First-principles data

Compound & System & Theory & Remark & ¹¹⁵In nuclear quadrupole coupling constant (C_Q) [MHz] \\
\hline
amorphous mixed oxide of indium, gallium and zinc in the atomic proportions 10:1:1 & In atom (bonded to 6 O; to 5 O without the defect; 3.76 Å from the defect) at an O vacancy (charge +2; the missing O was bonded to 2 In and 2 Zn; nearest metals Zn at 2.2 Å, In at 2.3 Å, In at 2.5 Å, Zn at 2.5 Å and In at 3.4 Å) & LAK on r²SCAN geometries & such values missed their lab check, which had only other elements; a learned potential made the glass & -263 \\